Calculated properties

When Sr on Ga's site in wurtzite GaN (P63mc) (charge 0, spin 1/2, about Cs symmetry) is calculated with PBEsol on HSE06 geometries, the total gallium spin population is 0.00 electrons, the total nitrogen spin population is 0.95 electrons and the total strontium spin population is 0.04 electrons.
We ran HSE06 on Mg on Ga's site next to a vacancy of P in zinc-blende GaP (F-43m) (charge -3, spin 1/2, about Cs symmetry) and found that its total gallium spin population is 0.56 electrons, its total magnesium spin population is 0.07 electrons and its total phosphorus spin population is 0.38 electrons.